Calculated properties

GGA-PBEsol predicts that the (0 1 0) MoPt2-type VPt<sub>2</sub> surface (9.4 Å film) has a surface energy of 3.11 J m-2. GGA-PBEsol gives the (11-20) surface of TiP in P63/mmc (8.6 Å film) a surface energy of 1.98 J m-2. GGA-PBE gives the (11-20) Ga<sub>3</sub>PAsSb surface in P3m1, no. 156 (6.1 Å film) (remark: doubtful: it includes the strain energy of another functional's geometry) a surface energy of 0.54 J m-2. GGA-PBE gives the (10-10) InTe surface in P6<sub>3</sub>/mmc, no. 194 (15.0 Å film) a surface energy of 0.23 J m-2. PET-OMat-S (machine-learned potential) predicts that the (0 1 0) GeCSi<sub>6</sub> surface in Cm, no. 8 (7.4 Å film) has a surface energy of 1.27 J m-2. GGA-PBE predicts that the (0 0 1) MnP-type MoAs surface (6.4 Å film) (remark: doubtful: it includes the strain energy of another functional's geometry) has a surface energy of 1.77 J m-2. GGA-PBEsol gives the (010) surface of CoB4 in Pnnm (8.0 Å film) a surface energy of 3.53 J m-2. GGA-PBEsol predicts that the (11-20) ScInO<sub>3</sub> surface in R3c, no. 161 (10.8 Å film) has a surface energy of 1.42 J m-2. As measured, Au (Fm-3m) has a mean surface energy of 1.39 J/m² (polycrystal). WC gives the (1 1 1) face-centered cubic Au surface (21.2 Å film) (remark: doubtful: it includes the strain energy of another functional's geometry) a surface energy of 0.95 J m-2. In experiments on SiO2 (phase not stated), the mean surface energy is 0.287 J/m². r2SCAN meta-GGA gives the (0 0 1) α-cristobalite SiO<sub>2</sub> surface in P4<sub>1</sub>2<sub>1</sub>2, no. 92 (15.8 Å film) a surface energy of 2.21 J m-2. DFT-LDA gives the (001) surface of Hf3TiO8 in Immm (10.0 Å film) a surface energy of 1.30 J m-2. GGA-PBEsol gives the (1 1 0) ordered Hf<sub>0.5</sub>Ti<sub>0.5</sub>GeSi surface in F222, no. 22 (6.5 Å film) (remark: doubtful: it includes the strain energy of another functional's geometry) a surface energy of 1.77 J m-2. r2SCAN+rVV10 predicts that the (0 0 1) face of naquite (FeSi) (20.0 Å film) (remark: doubtful) has a surface energy of 3.03 J m-2. r2SCAN meta-GGA predicts that the (0 0 1) FePdSi<sub>2</sub> surface in P2<sub>1</sub>, no. 4 (9.3 Å film) (remark: doubtful: it includes the strain energy of another functional's geometry) has a surface energy of 1.67 J m-2. RPBE+D3 predicts that the (0 1 0) In<sub>2</sub>AlPAs<sub>2</sub> surface in Cm, no. 8 (4.2 Å film) (remark: doubtful: it includes the strain energy of another functional's geometry) has a surface energy of 0.59 J m-2. vdW-DF-C09 gives the (0 1 0) ordered In<sub>0.8</sub>Al<sub>0.2</sub>Sb surface in Cm, no. 8 (9.1 Å film) (remark: doubtful: it includes the strain energy of another functional's geometry) a surface energy of 0.56 J m-2.